Calculated properties

Compound; Symmetry; Case; Functional; Remark; Result
WMoNiAl; F-43m, No. 216; -; SOGGA11; without LO-TO splitting; highest zone-center phonon frequency 287 cm⁻¹
Fe5Ni; P4/mmm, No. 123; +3% uniaxial strain along [001]; r²SCAN; not the ground state; "density of states within about 0.2 eV of the Fermi level 0.640 states/eV per atom; spin polarisation near the Fermi level -58.23 %; largest spin moment on one atom 2.897 μB; energy relative to the unstrained cell 6.158 meV/atom; uniaxial stress, positive in tension 6.141 GPa"
Y3Au2Ga; P4/mmm; -; LDA; -; volume 21.6 Å³ per atom
Li2HfBr6; P-31m, No. 162; -; PET-OMAD-S+D3(BJ) (machine-learned potential); -; "shear modulus (Hill average) 11.97 GPa; Young's modulus (Hill average) 29.47 GPa; elastic constant C11 45.82 GPa; elastic constant C12 9.76 GPa; elastic constant C13 5.76 GPa; elastic constant C33 32.92 GPa"
ZrWO4; Pc, No. 7; -; PET-MAD-S 1.6 (machine-learned potential); -; bulk modulus 209 GPa
ZrTiFe4; F-43m, No. 216; -; r²SCAN; "doubtful; without LO-TO splitting"; highest zone-center phonon frequency 367 cm⁻¹
ZrNi2P2; I4/mmm, No. 139; -1% biaxial strain in the (100) plane; HSE06; -; lowest optical phonon at the zone centre (negative if imaginary) 157.6 cm⁻¹
CdMgSSe; Cm; -; PET-OMat-S (machine-learned potential); -; lowest optical phonon at the zone centre (negative if imaginary) 38.50 cm⁻¹
HfZr3Pd2; P4mm, No. 99; -; r2SCAN+SOC; -; density of states within about 0.4 eV of the Fermi level 0.669 states/eV per atom
Mg6Ga3Si2Ge; C2; -; HSE06; -; density of states within about 0.4 eV of the Fermi level 0.169 states/eV per atom
Ni2AuIn; P4/mmm, No. 123; on the lattice of Pd2AuIn; LDA; doubtful; mean Fermi velocity 2.523 10⁵ m/s
AlGaNP; P1, No. 1; +1.5% uniaxial strain along [100]; r²SCAN; -; "energy relative to the unstrained cell 1.687 meV/atom; uniaxial stress, positive in tension 2.481 GPa"
ScAl2GaN4; Pmm2, No. 25; on the lattice of YAl2GaN4; r²SCAN; -; "mean distance to the nearest neighbour 1.971 Å; mean distance from the Sc site to its 4 nearest neighbours 2.110 Å"
Ag2CdSiS4; Pmn2_1, No. 31; -; r²SCAN; -; "lowest optical phonon at the zone centre (negative if imaginary) 31.54 cm⁻¹; mean electronic relative permittivity 5.768; long-wavelength refractive index (mean over directions) 2.402"
In2Mg; I4/mcm, No. 140; -; r2SCAN+D3(BJ)-ATM; -; formation energy -0.03 eV per atom
SrPb3S4; R-3m, No. 166; +0.5% uniaxial strain along [1-100]; r²SCAN; -; lowest optical phonon at the zone centre (negative if imaginary) 32.55 cm⁻¹